Computed values

Crystal; Symmetry; Functional; Result
La2Pt6GaB; I4mm, #107; r2SCAN; "interband ε2 (0.5 eV) 16; interband ε2 (0.75 eV) 31; interband ε2 (1 eV) 40; interband ε2 (1.25 eV) 38; interband ε2 (1.5 eV) 39; interband ε2 (2 eV) 21"
Pd2Pt3Ag; P4/mmm, #123; r2SCAN; "interband ε2 (0.5 eV) 133; interband ε2 (0.75 eV) 72; interband ε2 (1 eV) 48; interband ε2 (1.25 eV) 37; interband ε2 (1.5 eV) 30; interband ε2 (2 eV) 20"
Rh3PdGa2; Pmc2_1, #26; r2SCAN; "interband ε2 (3 eV) 12; interband ε2 (5 eV) 6.3"
ScCu4Sn; F-43m, #216; r2SCAN; "interband ε2 (0.5 eV) 21; interband ε2 (0.75 eV) 20; interband ε2 (1 eV) 11; interband ε2 (1.25 eV) 19; interband ε2 (1.5 eV) 90; interband ε2 (2 eV) 28"
Fe2CoCuN; P4/mmm; r2SCAN; "interband ε2 (0.5 eV) 35; interband ε2 (0.75 eV) 28; interband ε2 (1 eV) 26; interband ε2 (1.25 eV) 23; interband ε2 (1.5 eV) 16; interband ε2 (2 eV) 16"
Mg2Pd5Au; I4/mmm, #139; r2SCAN; "interband ε2 (0.5 eV) 75; interband ε2 (0.75 eV) 36; interband ε2 (1 eV) 22; interband ε2 (1.25 eV) 16; interband ε2 (1.5 eV) 16; interband ε2 (2 eV) 17"
Ta6IrSn; Pm-3, #200; r2SCAN; "interband ε2 (0.5 eV) 86; interband ε2 (0.75 eV) 45; interband ε2 (1 eV) 29; interband ε2 (1.25 eV) 38; interband ε2 (1.5 eV) 44; interband ε2 (2 eV) 38"
La5Cu2Au3Al15; I4mm, #107; r2SCAN; "interband ε2 (0.5 eV) 23; interband ε2 (0.75 eV) 53; interband ε2 (1 eV) 37; interband ε2 (1.25 eV) 32; interband ε2 (1.5 eV) 28; interband ε2 (2 eV) 24"
BaSrPtGe; R3m, #160; r2SCAN+rVV10; "interband ε2 (3 eV) 4.1; interband ε2 (5 eV) 4.2"
MgPd8Te2; C2/m, #12; r2SCAN; "interband ε2 (3 eV) 11; interband ε2 (5 eV) 5.1"
La2FeN2; I4/mmm; r2SCAN; "interband ε2 (0.5 eV) 21; interband ε2 (0.75 eV) 9.8; interband ε2 (1 eV) 8.0; interband ε2 (1.25 eV) 7.2; interband ε2 (1.5 eV) 11; interband ε2 (2 eV) 5.6"
Y4Ni2Pd; I-42d, #122; r2SCAN; "interband ε2 (3 eV) 10; interband ε2 (5 eV) 5.5"
ordered Sr0.5Ca0.5Au2Sn; R-3m, #166; r2SCAN; "interband ε2 (3 eV) 7.2; interband ε2 (5 eV) 6.1"
Nb6InGa; R-3; r2SCAN; "interband ε2 (0.5 eV) 133; interband ε2 (0.75 eV) 61; interband ε2 (1 eV) 36; interband ε2 (1.25 eV) 31; interband ε2 (1.5 eV) 30; interband ε2 (2 eV) 27"
cubic Laves phase CeNi2; -; r2SCAN; "interband ε2 (3 eV) 23; interband ε2 (5 eV) 8.6"
Sc3Ni3Zn; Cmcm; r2SCAN; "interband ε2 (0.5 eV) 66; interband ε2 (0.75 eV) 50; interband ε2 (1 eV) 42; interband ε2 (1.25 eV) 33; interband ε2 (1.5 eV) 23; interband ε2 (2 eV) 18"